With PET-OMat-S (machine-learned potential), we obtain for ScGaAl$_{2}$O$_{6}$ in P$\bar{3}$m1, #164 (+1.5% uniaxial strain along [0001]) a mean atomic volume of 10.3 Å³ per atom. With PET-OMat-S (machine-learned potential), we obtain for ZrIn2Ga in I4/mmm a mean atomic volume of 20.9 Å³ per atom.